DFT results

1. hexagonal tungsten disilicide, Au(W) defect, substituted fraction x = 1/9: PBEsol ΔE_sub 3.95 eV
2. Nb₂RuCo₃ (#194): PBEsol speed of sound (shear waves, polycrystal) 3.197 km/s, Θ_D (elastic) 454.5 K
3. YScO₄ (#8): HSE06 E_onset (α = 10 μm⁻¹) 6.006 eV, R at 589 nm 10.74 %, real part of the complex refractive index at 589 nm 1.975, optical extinction coefficient at a wavelength of 589 nm 0.000, real part of the complex refractive index at 193 nm 2.632, optical extinction coefficient at a wavelength of 193 nm 0.320
4. La2Zn7Ga (P-4m2), neutral Zn vacancy (site 3 of 5), 30-atom cell, from the pure elements: optPBE-vdW (remark: doubtful: it includes the strain energy of another functional's geometry) energy of formation 0.79 eV
5. LaPdMnGe₂ (#119), v(Pd)⁰ defect, 25-atom supercell: r2SCAN density of states within about 0.4 eV of the Fermi energy 0.379 states/eV per atom, spin polarization near the Fermi level 6.85 %, M_tot per cell 20.36 μB, largest atomic spin magnetic moment 3.995 μB
6. Cu₂SiSe₂S (#36): SCAN0 (remark: doubtful: it includes the strain energy of another functional's geometry) formation energy referenced to the Cmc21 phases of Cu₂SiS₃ and Cu₂SiSe₃ 15.18 meV per atom
7. WCoPt2 (I4/mmm): EAM (force field) G_Hill 47.24 GPa, Young's modulus (Voigt–Reuss–Hill average) 133.0 GPa, elastic stiffness constant C11 253.1 GPa, elastic stiffness constant C12 236.0 GPa, elastic stiffness constant C13 220.0 GPa, elastic stiffness constant C33 310.0 GPa
8. Pt₃In (0001) surface (#194), film thickness 6.9 Å: r²SCAN+rVV10 surface energy 1.76 J m-2
9. La₅PtZn₄ (110) surface (#123), film thickness 10.4 Å: r²SCAN+SOC (remark: doubtful: it includes the strain energy of another functional's geometry) surface energy 0.81 J m-2
10. Y₃Fe₄Ga₄ (001) surface (#217), film thickness 7.3 Å: r2SCAN calculated band gap E_g 0.00 eV
11. Ta₅W₃ (#123): TASK density of states within about 0.2 eV of the Fermi energy 0.824 states/eV per atom
12. D022 titanium trialuminide (#139), Pd(Al) defect (site 2 of 2), substituted fraction x = 1/27: PBEsol ΔE_sub -0.25 eV
13. SrCoAsO₆ (112̄0) surface (#149), film thickness 9.7 Å: GAM E_vac − E_CBM 6.29 eV
14. α-B (R-3m): HISS calculated lowest direct bandgap 2.672 eV [experimental value: B (amorphous): smallest direct gap = 1.38 eV (film, from spectral dependence of imaginary permittivity, optical constants)]
15. Ca₉Sn₃O₂ (#164), In(Sn) defect (site 2 of 2), substituted fraction x = 1/6: r2SCAN a 6.911 angstrom, lattice parameter c 8.481 angstrom, average distance from the dopant site to its 12 nearest neighbors 3.465 angstrom, relative change in volume per atom 0.588 %
16. Ca2Pt3InGa4 (P-4m2), neutral In-on-Ca antisite, 30-atom cell, from the pure elements: PBEsol energy of formation 2.33 eV
17. BaAu₂SiSe₄ (#23), Ga(Si) defect, substituted fraction x = 1/4: HSE06 calculated largest E_g near the Fermi energy 1.193 eV, calculated occupied-unoccupied gap 0.000 eV
18. L12 MnPd₃ (111) surface, film thickness 6.7 Å: PBEsol (remark: doubtful) density of states within about 0.2 eV of the Fermi energy 1.011 states/eV per atom, spin polarization near the Fermi level -6.79 %
19. Zr4AgAu3Zn8 (Imm2): SG4 (remark: doubtful: it includes the strain energy of another functional's geometry) formation energy referenced to the Cmcm phases of ZrAuZn₂ and ZrAgZn₂ 1.046 meV per atom
20. Ta₃Mo₂Rh (010) surface (#65), film thickness 20.1 Å: r2SCAN density of states within about 0.2 eV of the Fermi energy 0.646 states/eV per atom
21. RbNaTeBr6 (P312), (11-20) surface, 14.7 Å film: PBEsol ionisation energy 6.11 eV
22. Na₂Li₂RuO₄ (#12), Mg(Li) defect, substituted fraction x = 1/6: r²SCANh (remark: not the ground state; doubtful) calculated largest E_g near the Fermi energy 0.660 eV
23. LaPd₄Ge₂ (001) surface (#136), film thickness 5.9 Å: r2SCAN density of states within about 0.2 eV of the Fermi energy 0.786 states/eV per atom
24. Ba2SrPd (Immm), (010) surface, 9.1 Å film: SG4 work function 2.23 eV
25. BaZrP₂ (112̄0) surface (#166), film thickness 7.8 Å: vdW-DF-cx calculated band gap E_g 0.34 eV
26. SrPd₄Bi₂ (#136): PBEsol elastic stiffness constant C33 162.7 GPa, elastic stiffness constant C44 37.80 GPa, Poisson's ratio from the Hill-averaged bulk and shear moduli 0.367, v_L (polycrystal) 3.588 km/s, speed of sound (shear waves, polycrystal) 1.645 km/s, Θ_D (elastic) 200.8 K
27. LaGaAl (#194), Pb(Ga) defect, substituted fraction x = 1/8: r²SCAN+SOC density of states within about 0.4 eV of the Fermi energy 0.496 states/eV per atom
28. TaPd9In2 (I4/mmm): HSE03 density of states within about 0.4 eV of the Fermi energy 0.228 states/eV per atom
29. Au2Sb (P63/mmc), Si substituting for Sb, 1 in 8: PBEsol ΔE_sub 0.18 eV
30. LiOsCl₆ (#12): rVV10 largest atomic spin magnetic moment 1.630 μB
31. Sr₄In₂Ga (#166): BEEF-vdW calculated band gap E_g 0.00 eV
32. Ba₂Sc₂Au₂Te₅Se (#6): r2SCAN (remark: doubtful: the gap is so narrow that the bands may be inverted) effective mass of electrons 0.45 m0